Calculated properties

Calculations on the gas-phase electron–TaOF₃ collision process yielding the TaOF₂⁺ fragment ion, a neutral F atom and 2 free electrons with B2GP-PLYP-D3(BJ)//ωB97X-D3(BJ) (remark: not checked against measurements) yield a thermodynamic threshold (T = 0 K) of 15.47 eV. With r2SCAN-D4//ωB97X-D3(BJ), we obtain for the gas-phase dissociative electron attachment e⁻ + SiFClI2 → SiClI2 + F⁻ (remark: not checked against measurements) a thermodynamic threshold (T = 0 K) of 2.84 eV. Calculations on the gas-phase dissociative electron attachment e⁻ + styrene → C8H7⁻ (SMILES [CH]=Cc1ccccc1) + H with ωB97M-V//ωB97X-D3(BJ) (remark: not checked against measurements) yield a thermodynamic threshold (T = 0 K) of 3.46 eV. With r2SCAN-D4//ωB97X-D3(BJ), we obtain for the gas-phase dissociative ionization e⁻ + AlH(OSiMe3) → AlH + OSiMe3⁺ (rearranged) + 2 e⁻ (remark: not checked against measurements) a thermodynamic threshold (T = 0 K) of 10.57 eV. Calculations on the gas-phase dissociative electron attachment e⁻ + AlMe2(OH) → AlMe(OH) + CH3⁻ with B2GP-PLYP-D3(BJ)//ωB97X-D3(BJ) (remark: not checked against measurements) yield a thermodynamic threshold (T = 0 K) of 3.49 eV. With r2SCAN-D4//ωB97X-D3(BJ), we obtain for the gas-phase dissociative ionization e⁻ + BCl2(NHMe) → BCl(NHMe) + Cl⁺ + 2 e⁻ (remark: not checked against measurements) a thermodynamic threshold (T = 0 K) of 18.07 eV. With ωB97M-V//ωB97X-D3(BJ), we obtain for the electron-attachment-induced cleavage of vapor-phase NbOCl₃ into neutral NbCl₃ and the atomic oxygen anion (remark: not checked against measurements; unsure, as CCSD(T) disagrees) a thermodynamic threshold (T = 0 K) of 5.83 eV. Calculations on the gas-phase ion-pair formation e⁻ + SiMe2(OEt) → SiMe2⁻ + OEt⁺ (rearranged) + e⁻ with B2GP-PLYP-D3(BJ)//ωB97X-D3(BJ) (remark: not checked against measurements) yield a thermodynamic threshold (T = 0 K) of 9.70 eV. With ωB97M-V//ωB97X-D3(BJ), we obtain for the gas-phase dissociative electron attachment e⁻ + Sn(vinyl) → Sn⁻ + C2H3 (remark: not checked against measurements) a thermodynamic threshold (T = 0 K) of 1.54 eV. With B2GP-PLYP-D3(BJ)//ωB97X-D3(BJ), we obtain for the gas-phase dissociative ionization e⁻ + mmp → CH3OCH2C(O)CH3⁺ + CH3 + 2 e⁻ (parent molecule: 1-methoxy-2-methyl-2-propoxyl radical) (remark: not checked against measurements) a thermodynamic threshold (T = 0 K) of 8.99 eV. Calculations on the gas-phase dissociative electron attachment e⁻ + SeHMe → SeMe⁻ + H with ωB97M-V//ωB97X-D3(BJ) (remark: not checked against measurements) yield a thermodynamic threshold (T = 0 K) of 1.47 eV. Calculations on the gas-phase electron-impact dissociative ionization e + CrO₂(OH) → CrO₂⁺ + OH + 2e with B2GP-PLYP-D3(BJ)//ωB97X-D3(BJ) (remark: not checked against measurements; the double hybrid and the other functionals disagree; spin-contaminated) yield a thermodynamic threshold (T = 0 K) of 11.36 eV.